AuBa6Ca [I4/mmm] by DFT (r2SCAN) -> average volume per atom 52.0 Å3/atom